Calculated properties

[r2SCAN] Ag1 La2 Pd5 [I4/mmm]: EFG tensor eigenvalue V_zz for La = -1.93 ×10²¹ V/m², lanthanum electric field gradient (EFG) asymmetry parameter = 0.33, magnitude of the La quadrupole coupling constant = 9.61 MHz, highest zero-field quadrupole resonance frequency of the La nuclei = 2.04 MHz, EFG tensor eigenvalue V_zz for Ag = -10.3 ×10²¹ V/m², silver electric field gradient (EFG) asymmetry parameter = 0.00
[r2SCAN] Ba2PdAg [Fm-3m]: cell volume per atom = 31.1 Å³ per atom
[r2SCAN+U] CrTi5(PO4)6 [P1]: conduction-band density-of-states effective mass = 13 m_e, electron effective density of states (Nc) at 300 K = 1.2e+21 per cm³, energy separation to the next conduction band of the same spin = 0.09 eV, energy offset to the CBM of the other spin channel = 0.98 eV, hole eff. mass = 13 m_e, hole density-of-states effective mass = 5.2 m_e
[HSE06] BaMn2O(PO4)2 [C2]: calculated energy band gap = 3.33 eV
[r2SCAN+rVV10] Ac1 Na1 Sr2 Te4 [P2/m]: hole effective mass at 11° from [101] = 0.66 m_e, m_h* perpendicular to that direction = 1.2 m_e
[r2SCAN] P3 Pd3 Sr2 [Immm]: formation energy per atom = -1.01 eV/atom
[r2SCAN] Co6 Ge6 Sc1 [Imm2]: cell volume per atom = 12.9 Å³ per atom
[r2SCAN+U] Bi1 Cu1 Np1 O6 [Cc]: magnetic moment per atom = 0.00 μ_B/atom
[r2SCAN+rVV10] Ba1 Bi6 La5 [C2/m]: mean Bader charge on barium atoms = 1.25 e, mean Bader charge on lanthanum atoms = 1.55 e, mean Bader charge on bismuth atoms = -1.50 e
[r2SCAN+rVV10] C15H15NO4S [P-1]: conduction-band density-of-states effective mass = 6.8 m_e, electron effective density of states (Nc) at 300 K = 4.5e+20 per cm³, splitting between the lowest and second-lowest conduction bands = 0.13 eV, hole eff. mass = 33 m_e, hole density-of-states effective mass = 12 m_e, valence band effective density of states N_v at 300 K = 1.1e+21 per cm³
[r2SCAN] Eu1 Ge2 Ni2 [I4/mmm]: plasma energy = 3.94 eV, Fermi-surface rms average of v_F = 3.45 ×10⁵ m/s, resistivity–mean free path product (ρλ) = 11.7 ×10⁻¹⁶ Ω m², ħω_p,min = 3.45 eV, maximum plasma frequency = 4.16 eV, ρλ along the most favorable axis = 10.5 ×10⁻¹⁶ Ω m²
[r2SCAN+U+rVV10] Rb2SrMnI6 [R-3]: electron effective mass m* = 6.70 m_e
[r2SCAN] Cr1 Mn4 Ta5 [P4/mmm]: abs(m_spin) on Cr (SOC) = 0.97 μB, net spin magnetisation including spin-orbit coupling = 0.79 μB per formula unit
[r2SCAN+U] F6 Mg1 Mn1 V1 [P42nm]: band gap pressure coefficient = 12.8 meV/GPa, calculated volume deformation potential of the band gap a_V = -1.30 eV, calculated slope of the minimum direct gap vs. ln(V/V_0) = -0.69 eV, logarithmic volume derivative of the magnetic moment = 0.06, bulk modulus −V(∂P/∂V) = 102 GPa
[r2SCAN+rVV10] K2HgBr2F2 [I4/mmm]: d_NN(Hg–F) = 2.34 angstrom, d_NN(Hg–Br) = 2.64 angstrom, d_NN(K–F) = 2.93 angstrom
[r2SCAN] wolframite-type ScNbO4 [P2/c]: magnitude of the Nb quadrupole coupling constant = 53.3 MHz, highest zero-field quadrupole resonance frequency of the Nb nuclei = 8.74 MHz